First-principles data

[rev-vdW-DF2] SiO2(101) (α-cristobalite, 4.9 single silanols/nm²), band of the symmetric C-H stretch of CH3 bonded to C (mixed with the antisymmetric C-H stretch of CH2 bonded to C and N; 3 modes per cell) at the reacting site after the step O-H* + Hf(NEtMe)4 → O-Hf(NEtMe)3* + HNEtMe, 1.6 nm² surface cell (remark: the product may have lower forms): average bond length for the stretching mode = 1.103 angstrom